Computed values

Formula, Symmetry, Case, Theory, Result
AgCuFe2O4, P-6m2, "neutral Ag-on-Fe antisite, cell size N_atoms = 32", r²SCAN, mean outward relaxation of the nearest neighbours around the defect 0.126 angstrom; greatest distance moved by any host atom 0.140 angstrom
double perovskite La2NiTiO6, -, "(010)-oriented surface, 8.3 Å thick film", optPBE-vdW, net magnetization 0.20 μB per atom
CdCo2F6, P-31m, "Al substituting for Co, substitution level 1/6", r2SCAN+rVV10, substitutional energy -4.00 eV
Y2Ge3N4O3, P-421m, -, HSEsol, calculated smallest direct gap 3.952 eV; hole eff. mass (directional harmonic avg.) 1.746 m_0